Calculated properties

Within r2SCAN+U+rVV10 shifted to the HSE06 gap, K3TlMn2Br8 [P-3m1] is found to have an absorption threshold for vertical transitions at α = 1 μm⁻¹ of 4.50 eV, a calculated energy difference ΔE (absorption onset minus band gap) of 0.05 eV, an absorption threshold for vertical transitions at α = 10 μm⁻¹ of 4.53 eV, a 589 nm absorption coefficient due to k-conserving transitions of 0.00 per μm and an ideal solar cell efficiency for a 0.5 μm thick absorber with direct absorption only of 0.0 %. La2ZnHfO6 [R-3] was studied in r2SCAN shifted to the HSE06 gap, where its absorption threshold for vertical transitions at α = 1 μm⁻¹ equals 6.03 eV, its calculated energy difference ΔE (absorption onset minus band gap) equals 0.06 eV, its absorption threshold for vertical transitions at α = 10 μm⁻¹ equals 6.42 eV, its 589 nm absorption coefficient due to k-conserving transitions equals 0.00 per μm and its ideal solar cell efficiency for a 0.5 μm thick absorber with direct absorption only equals 0.0 %. NaTlPb2Br6 [R3] was studied in r2SCAN+rVV10 shifted to the HSE06 gap, where its absorption threshold for vertical transitions at α = 1 μm⁻¹ equals 3.46 eV, its calculated energy difference ΔE (absorption onset minus band gap) equals 0.06 eV, its absorption threshold for vertical transitions at α = 10 μm⁻¹ equals 3.88 eV, its 589 nm absorption coefficient due to k-conserving transitions equals 0.00 per μm and its ideal solar cell efficiency for a 0.5 μm thick absorber with direct absorption only equals 1.4 %. Within r2SCAN+rVV10 shifted to the HSE06 gap, C6H10ClNO [C2/c] is found to have an absorption threshold for vertical transitions at α = 1 μm⁻¹ of 5.75 eV, a calculated energy difference ΔE (absorption onset minus band gap) of 0.24 eV, an absorption threshold for vertical transitions at α = 10 μm⁻¹ of 5.87 eV, a 589 nm absorption coefficient due to k-conserving transitions of 0.00 per μm and an ideal solar cell efficiency for a 0.5 μm thick absorber with direct absorption only of 0.0 %. Within r2SCAN+rVV10 shifted to the HSE06 gap, C4H3FN2O2 [P21/c] is found to have an absorption threshold for vertical transitions at α = 1 μm⁻¹ of 4.50 eV, a calculated energy difference ΔE (absorption onset minus band gap) of 0.09 eV, an absorption threshold for vertical transitions at α = 10 μm⁻¹ of 4.56 eV, a 589 nm absorption coefficient due to k-conserving transitions of 0.00 per μm and an ideal solar cell efficiency for a 0.5 μm thick absorber with direct absorption only of 0.0 %. Within r2SCAN+U shifted to the HSE06 gap, Zn2FeRh3O8 [R-3m] is found to have an absorption threshold for vertical transitions at α = 1 μm⁻¹ of 2.86 eV, a calculated energy difference ΔE (absorption onset minus band gap) of 0.23 eV, an absorption threshold for vertical transitions at α = 10 μm⁻¹ of 3.21 eV, a 589 nm absorption coefficient due to k-conserving transitions of 0.00 per μm and an ideal solar cell efficiency for a 0.5 μm thick absorber with direct absorption only of 5.9 %. Within r2SCAN shifted to the HSE06 gap, LiPuClF4 [C2/m] is found to have an absorption threshold for vertical transitions at α = 1 μm⁻¹ of 2.87 eV, a calculated energy difference ΔE (absorption onset minus band gap) of 0.02 eV, an absorption threshold for vertical transitions at α = 10 μm⁻¹ of 3.19 eV, a 589 nm absorption coefficient due to k-conserving transitions of 0.00 per μm and an ideal solar cell efficiency for a 0.5 μm thick absorber with direct absorption only of 5.9 %. Within r2SCAN shifted to the HSE06 gap, KAl3(SO4)2(OH)6 [R-3m] is found to have an absorption threshold for vertical transitions at α = 1 μm⁻¹ of 8.40 eV, a calculated energy difference ΔE (absorption onset minus band gap) of 0.63 eV, an absorption threshold for vertical transitions at α = 10 μm⁻¹ of 9.68 eV, a 589 nm absorption coefficient due to k-conserving transitions of 0.00 per μm and an ideal solar cell efficiency for a 0.5 μm thick absorber with direct absorption only of 0.0 %.